* dried amorphous SiO2, with strained, exposed Si and 1.4 free OH per nm², O atom (bonded to C and Si, and to Si of the surface) of intact adsorbed Si(OEt)4, coverage 0.69 per nm²: HSE06 ΔSCF on r2SCAN+rVV10 geometries (remark: its lab check passed, but had no case like this; one small patch, and a learned potential made the glass; the surface is metastable, as it has a lower form; at best metastable, as a reacted form is lower) O 1s binding energy (referenced to the vacuum level of the adsorbate-free surface, calibrated to one measured line) 539.86 eV, O 1s chemical shift referenced to the substrate's own O 1s line 1.70 eV
* a single W adatom on Ta(110) with Zn in a quarter of its top layer: transition-state theory on RPBE with r2SCAN+rVV10's prefactor (remark: not checked against measurements; the added element's arrangement is assumed) per-path rate constant for hopping in the lowest-barrier direction at 25 °C 3.7e-10 s⁻¹, per-path rate constant for hopping in the lowest-barrier direction at 100 °C 9.7e-06 s⁻¹, per-path rate constant for hopping in the lowest-barrier direction at 250 °C 1.1 s⁻¹, per-path rate constant for hopping in the lowest-barrier direction at 400 °C 650 s⁻¹